1. gaseous GeCl3(O2CH), name: trichloro(formato)germane: G0W0@ωB97X-D3(BJ)//ωB97X-D3(BJ) BE of occupied level 7 (levels counted from the highest, degeneracies grouped) 14.2 eV, BE of occupied level 8 (levels counted from the highest, degeneracies grouped) 14.8 eV, BE of occupied level 9 (levels counted from the highest, degeneracies grouped) 16.4 eV, BE of occupied level 10 (levels counted from the highest, degeneracies grouped) 16.8 eV, BE of occupied level 11 (levels counted from the highest, degeneracies grouped) 17.9 eV, BE of occupied level 12 (levels counted from the highest, degeneracies grouped) 18.7 eV
2. adsorbate-free TiN(100), ordered monolayer of the thiol C12H23F3S (R-SH → RS* + ½ H2, R = 12,12,12-trifluorododecyl): rev-vdW-DF2 (remark: not checked against measurements; a small difference, which magnifies errors) differential reaction energy per molecule from 3.20 to 3.74 molecules/nm² (negative = favorable) -1.8 eV, differential reaction energy per molecule from 3.74 to 4.48 molecules/nm² (negative = favorable) -2.5 eV
3. gas-phase dissociative ionization e⁻ + SeMe(OtBu) → Se(OtBu) + CH3⁺ + 2 e⁻: PBE0-D3(BJ)//ωB97X-D3(BJ) (remark: not checked against measurements) 0 K thermochemical threshold energy 12.47 eV
4. F-doped amorphous Ga-Zn-O (one F_O, Ga:Zn = 1:5), charge +1, as a fluoride ion, with F bonded to Zn at 2.00 Å, Zn at 2.08 Å, Zn at 2.09 Å: r²SCAN (remark: a learned potential made the glass) highest harmonic wavenumber of the defect with the host atoms frozen 384 cm^-1, Bader effective charge of that F -0.79 e
5. wurtzite GaN [P63mc], B on Ga's site next to a vacancy of Ga, in its lowest form at each charge: HSE06 (remark: not checked against measurements) formation energy relative to the unstrained crystal at -1.5% hydrostatic volume strain, charge -1, Fermi energy at the valence band edge -196 meV, formation energy relative to the unstrained crystal at +1.5% hydrostatic volume strain, charge -1, Fermi energy at the valence band edge 170 meV, strain-induced shift in formation energy under -2% in-plane biaxial strain on (001), q = -1, E_F = E_VBM -510 meV, strain-induced shift in formation energy under +2% in-plane biaxial strain on (001), q = -1, E_F = E_VBM 176 meV, ΔE_form (-1% strain, uniaxial stress ∥ [100], q = -1, E_F at VBM, most stable orientation) -140 meV, ΔE_form (+1% strain, uniaxial stress ∥ [100], q = -1, E_F at VBM, most stable orientation) -16 meV
6. beta-Si3N4 [P63/m], interstitial Ta, net spin 3 μB at charge +2 and 2 μB at charge +1: HSE06 transition level ε(2+/+) measured from the VBM 3.12 eV, transition level ε(2+/+) measured down from the CBM 2.65 eV
7. interstitial Cl near the interface of HfO2/SiO2 on Si(001) (model 2), 1.7 Å into the amorphous SiO2 from interface 4, the lower (001) face of Si against SiO2, bonded to 1 Si at charge +1, bonded to 1 Hf + 1 Si at charge -1, Fermi level at the VBM of Si, against Cl2 molecules: HSE06 (remark: one site in one model; its rebonding leaves an atom further out short of a bond; not checked against measurements) E_f (q = 0) -0.61 eV
8. Ti2AlN [No. 194], MAX-phase structure, in tension along [10-10], other stresses relaxed: r²SCAN true stress σ at a tensile strain of 15% 24.3 GPa, true stress σ at a tensile strain of 17.5% 25.2 GPa, true stress σ at a tensile strain of 20% 25.6 GPa, true stress σ at a tensile strain of 22.5% 25.8 GPa, true stress σ at a tensile strain of 25% 25.8 GPa, true stress σ at a tensile strain of 27.5% 25.4 GPa
9. amorphous In-Ga-Zn-O (In:Ga:Zn = 2:1:2), Ga atom (bonded to 5 O; 3.85 Å from the defect) at an O vacancy (charge +2; the missing O was bonded to 2 In and 1 Zn; nearest metals In at 2.3 Å, Zn at 2.6 Å, Zn at 2.8 Å, In at 2.9 Å and Zn at 3.2 Å): r²SCAN (remark: such values missed their lab check; a learned potential made the glass) ⁷¹Ga quadrupole coupling constant (C_Q) -18.5 MHz, quadrupolar asymmetry parameter η_Q 0.13
10. Si, substitutional Au dopant paired with the Cr interstitial (Au_Si–Cr_i), charge -1, spin 2, about Cs symmetry: PBEsol on HSE06 geometries (remark: not a gapped ground state in this method; sensitive to the k-mesh) combined contribution of all gold atoms to the net spin magnetisation -0.05 electrons, combined contribution of all chromium atoms to the net spin magnetisation 2.67 electrons, combined contribution of all silicon atoms to the net spin magnetisation 1.38 electrons
11. 4H-SiC [No. 186], native C interstitial paired with the O interstitial (C_i–O_i), net spin 1 μB at charge +1 and 0 μB at charge 0: HSE06 transition level ε(+/0) measured from the VBM 2.00 eV, transition level ε(+/0) measured down from the CBM 1.14 eV
12. quartz (SiO2) [No. 154], F replacing O paired with the H interstitial (F_O–H_i), net spin 1 μB at charge +1 and 0 μB at charge 0: HSE06 (remark: one charge is never the lowest (negative U); one vibration describes it poorly; from an extrapolated curve; such values missed their lab check) S (q = +1, from the q = 0 geometry) 36
13. substitution of C7H5O2⁻ for H2O in aqueous [Ce(H2O)8]³⁺ to form [Ce(C7H5O2)(H2O)7]²⁺, ligand, in any protonation state: benzoate: PBE0-D3(BJ)/SMD//B3LYP-D4 with 12 explicit outer waters (remark: the same calculation in ωB97M-V/SMD missed its lab check; the method's mean absolute error on like measurements is 3.3 log units) decadic logarithm of the complexation constant at 25 °C 3.9
14. Pca2₁ Hf0.5Zr0.5O2 with Y on 3.12% and P on 3.12% of the cation sites, stress-free, one quasi-random Hf15Zr15YPO64 cell, lowest unconstrained path found for polarization reversal in 32 formula units: r²SCAN (remark: not checked against measurements; its saddle is one of uniform reversal) barrier height for polarization switching 26.6 meV per formula unit
15. amorphous Ga-Zn oxide (Ga:Zn = 2:1), O atom (neighbours Ga at 1.83 Å (which has 4 O), Ga at 1.86 Å (4 O), Ga at 1.89 Å (4 O)), defect-free, quenched sample 2, 1 eV broadening, energy scale calibrated to ZnO's measured peak: r2SCAN with a full core hole (remark: such values missed their lab check; a learned potential made the glass) photon energy at which the O K-edge absorption cross section first reaches 0.25 Mb 533.27 eV, center of gravity of the O K-edge absorption from 528 to 548 eV 538.99 eV, photon energy hν of the single maximum in the O K-edge photoabsorption cross-section 537.4 eV
16. clean InP(110) slab, etch step *InBr + Br2(g) → *InBr-Br + Br (on 1 P), where Br is shared with In (Br2 splitting its Br-Br bond; once the site has reacted with 1 Br2), 1.47 nm² cell: r2SCAN+rVV10 (remark: not checked against measurements) adsorption energy of the unreacted molecule (negative = exothermic) -1.04 eV, product energy with respect to the separated reactants -1.92 eV
17. 2H-MoTe2 (P63/mmc) with a substitutional S_Te density of 2.6×10²⁰ cm⁻³ (1% of the Te sublattice), bulk layered crystal, periodic array of neutral dopants, at the undoped r2SCAN+rVV10 lattice, no spin-orbit coupling: TASK on r2SCAN+rVV10 geometries (remark: not checked against measurements) root-mean-square matrix element for electron scattering by dopants, multiplied by the cell volume, at wavevector transfer 0.71 Å⁻¹ and 0.00 eV from the band edge 18 eV Å³
18. (112) symmetric tilt grain boundary about the [1-10] axis in θ-CuAl2, with Mo replacing Cu, 1.21 solute atoms per nm²: GGA-PBEsol (remark: not checked against measurements; may include another fault beside the boundary; a lower structure may exist) segregation energy relative to the equivalent site in bulk CuAl2 (negative if bound), most stable site -0.96 eV
19. HfZrO4 [No. 7], Al replacing Zr paired with an O-site vacancy (Al_Zr–V_O), polar orthorhombic phase, Hf and Zr in alternate (001) planes, charge 0, spin 1/2, on the O site with 2 Hf and 2 Zr at a mean 2.19 Å, about C1 symmetry, nucleus: O with 2 Hf at 2.06 to 2.07 Å and 1 Zr at 2.17 Å, 5.12 Å from the atom with the most spin: DD-PBE0 on HSE06 geometries ¹⁷O isotropic hyperfine coupling constant -8.02 MHz, electron–nuclear dipolar coupling constant T for ¹⁷O (A∥ = A_iso + 2T) -1.82 MHz, ¹⁷O C_Q 1.92 MHz, spin density integrated over the atom's Voronoi cell 0.012 electrons
20. amorphous In-Ga-O with In:Ga = 3:1, O atom (neighbours In at 2.14 Å (which has 4 O), In at 2.21 Å (6 O), In at 2.27 Å (5 O), In at 2.27 Å (6 O); 2.16 Å from the defect) at an O vacancy (charge +2; the missing O was bonded to 3 In and 1 Ga; nearest metals In at 2.1 Å, In at 2.2 Å, In at 2.6 Å, Ga at 2.6 Å and In at 3.6 Å): r²SCAN (remark: such values missed their lab check; a learned potential made the glass) ¹⁷O quadrupole coupling constant (C_Q) 1.12 MHz, quadrupolar asymmetry parameter η_Q 0.68
21. InN, W replacing In (W_In), charge +3, no free-carrier scattering, 1e20 defects/cm³, averaged over directions: PBEsol (partly with r2SCAN force constants) + T-matrix and Boltzmann transport (remark: the same calculation in r2SCAN missed its lab check on dopants that give free carriers; the defect's scattering is probably a little low; from a small supercell, whose images affect the defect strongly; the host's gap nearly or wholly closes in this functional) phonon thermal conductivity at 300 K with defect-induced force-constant changes but no mass difference 51.4 W/m·K
22. dissociation of adsorbed SiH3CH3 into adsorbed SiH2CH3 and H on I-covered, Si-terminated tetragonal MoSi2(112) (5.6 I nm⁻²), 1.24 nm² cell: harmonic transition-state theory on r2SCAN+rVV10//rev-vdW-DF2 (remark: the same calculation in rev-vdW-DF2 missed its lab check on clean surfaces' barriers; the layer rearranges into a higher form than its reference, and a lower one may exist; the surface itself rearranges; the barrier may be far too high, as the path may not begin at the reactant's lowest pose; the search may have missed a lower arrangement of the layer) log10 k_b (s⁻¹ per site, unit coverages) at 300 °C 5.0
23. hydroxylated hexagonal La2O3(0001), with 10.0 OH per nm², reaction O-H* + HfCp(NMe2)3 → O-Hf(C5H5)(NMe2)2* + HNMe2 (first ligand exchange), 1.20 nm² cell: rev-vdW-DF2//r2SCAN+rVV10 (remark: not checked against measurements; includes a rearrangement of the surface) energy of adsorption of the unreacted species (exothermic taken as negative) -1.12 eV
24. Ag on Ni's site in amorphous Ni50Zr50, mean over sites: RPBE on r2SCAN geometries (remark: the same calculation in r2SCAN missed its lab check; a learned potential made the glass; only 1 site gave a value; sites were chosen for an easy hop of the host's atom) vacancy-assisted diffusion activation energy measured from the Ni self-diffusion value (difference of migration barriers, less the binding to the vacancy) -0.20 eV